| formula | space group | case | functional | remark | result |
|---|---|---|---|---|---|
| MnZnTi₂O₆ | R3, #146 | Al_Zn, on 1 of 4 sublattice sites | r2SCAN+rVV10 | doubtful: the run may have ended in a false, metastable or unconverged electronic or spin state | total magnetic moment per cell 21 μ_B |
| In6P5As | Pmm2 | Ru substituting for In (site 4 of 4), 1 in 12 | AM05 | doubtful | total magnetic moment per cell 0.310 μ_B; largest local spin magnetic moment μ$_{spin}$ 0.161 μ_B |
| tetragonal CrPd$_{14}$Te | P4/mmm | point defect Te$_{Pd}^{×}$ (site 3 of 5), calculated in a cell of 32 atoms | r2SCAN+rVV10 | doubtful | total magnetic moment per cell 6.608 μ_B |
| CaY2O4 | Fd-3m | V substituting for Y, 1 in 16 | r2SCAN+rVV10 | - | total magnetic moment per cell 2 μ_B; largest local spin magnetic moment μ$_{spin}$ 1.689 μ_B |
| tetragonal Fe$_2$CoPt | I$\bar{4}$m2 | point defect Fe$_{Pt}^{×}$, calculated in a cell of 36 atoms | r²SCAN | doubtful | total magnetic moment per cell 76.54 μ_B |
| trigonal ordered Ga$_{0.75}$Al$_{0.25}$P | P3m1 | point defect Ga$_{P}^{×}$ (site 3 of 8), calculated in a cell of 48 atoms | vdW-DF2 | doubtful | total magnetic moment per cell 0.117 μ_B; largest local spin magnetic moment μ$_{spin}$ 0.016 μ_B |
| rhombohedral ScTi$_2$VO$_6$ | R3 | point defect Va$_{Ti}^{×}$ (site 1 of 2), calculated in a cell of 40 atoms | HSE | - | total magnetic moment per cell 12 μ_B; largest local spin magnetic moment μ$_{spin}$ 2.206 μ_B |
| ZnMnAsO | P4/nmm | neutral As vacancy, 32-atom cell | r²SCAN | doubtful | total magnetic moment per cell 0.141 μ_B |
| monoclinic ordered Ba$_{0.75}$Ca$_{0.25}$Te | P2/c | point defect Va$_{Ba}^{×}$ (site 2 of 3), calculated in a cell of 32 atoms | GGA-PBEsol | doubtful: the moment doesn't fit the electron count, so bands are partly filled on this k-mesh | total magnetic moment per cell 1.159 μ_B; largest local spin magnetic moment μ$_{spin}$ 0.127 μ_B |
| trigonal Mg$_2$SiO$_4$ | P$\bar{3}$m1 | point defect Nb$_{Mg}$ (site 2 of 2), 1 of 12 replaced | GGA-PBEsol | - | total magnetic moment per cell 3 μ_B; largest local spin magnetic moment μ$_{spin}$ 1.595 μ_B |
| Rb2Ag2SeTe | P-6m2 | Pt substituting for Ag (next to 3 Te), 1 in 8 | r²SCAN | doubtful: the moment doesn't fit the electron count, so bands are partly filled on this k-mesh | total magnetic moment per cell 0.556 μ_B; largest local spin magnetic moment μ$_{spin}$ 0.182 μ_B |
| stannite-type Cu₂ZnGeS₄ | - | nickel-on-zinc substitution (Ni_Zn), on 1 of 4 sublattice sites | optB88-vdW | doubtful: the moment doesn't fit the electron count, so bands are partly filled on this k-mesh | total magnetic moment per cell 1.333 μ_B; largest local spin magnetic moment μ$_{spin}$ 0.793 μ_B |
| monoclinic Sr$_2$YSbO$_6$ | P2$_1$/c | point defect Cl$_{O}$ (site 3 of 3), 1 of 24 replaced | r2SCAN+D3(BJ) | - | total magnetic moment per cell 1 μ_B; largest local spin magnetic moment μ$_{spin}$ 0.168 μ_B |
| In6AlP6Sb | R3m | neutral Al-on-P antisite (site 5 of 6), 42-atom cell | LDA | doubtful: the moment doesn't fit the electron count, so bands are partly filled on this k-mesh | total magnetic moment per cell 1.111 μ_B; largest local spin magnetic moment μ$_{spin}$ 0.298 μ_B |
| anatase TiO$_2$ | I4$_1$/amd | point defect Au$_{Ti}$, 1 of 10 replaced | PBEsol+SOC | - | total magnetic moment per cell 0.989 μ_B; largest local spin magnetic moment μ$_{spin}$ 0.366 μ_B; maximum magnitude of the site-projected orbital moment 0.222 μ_B |
| MgPt3O8 | R-3m | neutral Pt-on-Mg antisite, 48-atom cell | r2SCAN+D3(BJ)-ATM | - | total magnetic moment per cell 2.003 μ_B; largest local spin magnetic moment μ$_{spin}$ 0.094 μ_B |
| monoclinic In$_2$V$_2$O$_7$ | C2/m | point defect Pb$_{In}$, doped with 25% lead | r²SCAN | - | total magnetic moment per cell 3 μ_B; largest local spin magnetic moment μ$_{spin}$ 1.152 μ_B |
| GaSe | P-6m2 | Ir substituting for Ga (site 1 of 2), 1 in 16 | r2SCAN+rVV10 | doubtful | total magnetic moment per cell 0.222 μ_B; largest local spin magnetic moment μ$_{spin}$ 0.133 μ_B |
| BaTl2Cr2O8 | R-3m | neutral O interstitial, 26-atom cell | LDA | - | total magnetic moment per cell 2 μ_B; largest local spin magnetic moment μ$_{spin}$ 1.146 μ_B |
| monoclinic CaTiGeO$_5$ | C2/c | point defect Cl$_{O}$ (next to 1 Ge), 1 of 20 replaced | r2SCAN+rVV10 | - | total magnetic moment per cell 1 μ_B; largest local spin magnetic moment μ$_{spin}$ 0.411 μ_B |
| MgZn5S5Se | R3m | As substituting for S (site 4 of 5), 1 in 20 | HLE16 | - | total magnetic moment per cell 1.002 μ_B; largest local spin magnetic moment μ$_{spin}$ 0.414 μ_B |
| Ag3PS4 | Pmn21 | Mo substituting for P, 1 in 4 | r²SCAN | - | total magnetic moment per cell 1 μ_B; largest local spin magnetic moment μ$_{spin}$ 0.631 μ_B |
| orthorhombic LaTaO$_4$ | - | point defect Gd$_{La}$, 1 of 4 replaced | r²SCAN | - | total magnetic moment per cell 7 μ_B; largest local spin magnetic moment μ$_{spin}$ 6.749 μ_B |
| rhombohedral SrLa$_2$ZrO$_6$ | R3 | point defect Ta$_{Zr}$, 1 of 4 replaced | r²SCAN | - | total magnetic moment per cell 1 μ_B; largest local spin magnetic moment μ$_{spin}$ 0.335 μ_B |
| triclinic CsLi$_2$YBr$_6$ | P1 | point defect Va$_{Br}^{×}$ (site 4 of 6), calculated in a cell of 30 atoms | r2SCAN+D3(BJ) | - | total magnetic moment per cell 1 μ_B; largest local spin magnetic moment μ$_{spin}$ 0.300 μ_B |
| hexagonal InGaO$_3$ | - | point defect Fe$_{Ga}$, 1 of 6 replaced | GGA-PBEsol | - | total magnetic moment per cell 4.999 μ_B; largest local spin magnetic moment μ$_{spin}$ 3.918 μ_B |
| orthorhombic Pb$_6$S$_5$Se | Pmmm | point defect Sb$_{S}$ (site 3 of 3), 1 of 10 replaced | CAM-B3LYP | doubtful: a missing or small moment may come from starting with too little spin, or none | total magnetic moment per cell 0.000 μ_B; largest local spin magnetic moment μ$_{spin}$ 0.000 μ_B |
| wolframite-type GaTaO$_4$ | - | point defect Fe$_{Ga}$, 1 of 4 replaced | GGA-PBEsol | - | total magnetic moment per cell 5 μ_B; largest local spin magnetic moment μ$_{spin}$ 3.861 μ_B |
| monoclinic Rb$_2$ThCl$_2$I$_4$ | C2/m | point defect Va$_{I}^{×}$, calculated in a cell of 36 atoms | GGA-PBEsol | - | total magnetic moment per cell 1 μ_B; largest local spin magnetic moment μ$_{spin}$ 0.286 μ_B |
| Ruddlesden-Popper Ba$_2$SnO$_4$ | - | point defect Ir$_{Sn}$, 1 of 5 replaced | HLE16 | - | total magnetic moment per cell 1.002 μ_B; largest local spin magnetic moment μ$_{spin}$ 0.603 μ_B |
| cubic YHfCo$_4$ | F$\bar{4}$3m | point defect Va$_{Co}^{×}$, calculated in a cell of 24 atoms | r²SCAN | doubtful: two programs disagree under PBEsol | total magnetic moment per cell 14.44 μ_B |
| monoclinic OsRuP$_4$ | P2/m | point defect Co$_{Ru}$, 1 of 8 replaced | r2SCAN+rVV10 | - | total magnetic moment per cell 1 μ_B; largest local spin magnetic moment μ$_{spin}$ 0.780 μ_B |